crystal	space group	system	functional	calculated E_gap [eV]	observed
Sr2Ca2Ru4SiGe3	I4mm, tetragonal	under biaxial strain of +1.6% in the (001) plane	HSE06	0.00	-
anatase titania	-	under biaxial strain of +2% in the (100) plane	HSE06	3.67	unstrained TiO2 (anatase, I41/amd): band gap = 3.2 eV (bulk)
BiSbTe3	P2_1/m, monoclinic	-	BLYP+D3	0.57	-
TaNO	I41md	-0.75% biaxial strain in the (001) plane	TASK	2.47	unstrained TaNO (β): band gap = 2.4 eV
EuTi2Ir2	I4/mmm, tetragonal	-	HSE12s	0.00	-
YScAlN3	P3m1, trigonal	uniaxial strain ε = +2% along [0001]	LAK	1.00	-
ZrSnPtSe6	Cm, monoclinic	-	evGW@r2SCAN	1.55	-
KNa2H3	Immm, orthorhombic	-	r2SCAN+D3(BJ)	3.51	-